Computed values

Within harmonic transition-state theory on rev-vdW-DF2, the reaction HF* + O* → OH* + F* on Mo(111) (remark: this method missed its lab check on barriers; a lower minimum than the products' lies just after the saddle) is found to have a log10 of the backward rate constant in s⁻¹ (300 °C, per site at unit coverages) of 3.6.
the reaction Si2Cl6* → 2 SiCl3* on Si-terminated C49-TiSi2(021) (axes a < c < b) was studied in harmonic transition-state theory on RPBE//rev-vdW-DF2 (remark: only an estimate, as no saddle converged; further bonds break past the saddle), where its log10 of the backward rate constant in s⁻¹ (300 °C, per site at unit coverages) equals -5.7 and its log10 of the reaction probability per collision from the gas (300 °C) equals -20.7.
the reaction C2* → 2 C* on Ru(0001) precovered with 11.8 F per nm² (1.02 nm² cell) was studied in harmonic transition-state theory on optB88-vdW//rev-vdW-DF2 (remark: the same calculation in rev-vdW-DF2 missed its lab check on clean surfaces' barriers; the barrier may be too high, as the path starts above the reactants' lowest state), where its log10 of the backward rate constant in s⁻¹ (300 °C, per site at unit coverages) equals -2.9.
the reaction SiH2N(CH3)2* → SiHN(CH3)2* + H* on Si-terminated tetragonal MoSi2(112) was studied in harmonic transition-state theory on r2SCAN+rVV10//rev-vdW-DF2 (remark: the same calculation in rev-vdW-DF2 missed its lab check on barriers; the surface itself rearranges), where its log10 of the backward rate constant in s⁻¹ (300 °C, per site at unit coverages) equals 5.3.
Within harmonic transition-state theory on rev-vdW-DF2, adsorbed HF + adsorbed O → adsorbed OH + adsorbed F over Rh(111) (remark: this method missed its lab check on barriers) is found to have a log10 of the backward rate constant in s⁻¹ (300 °C, per site at unit coverages) of 13.1.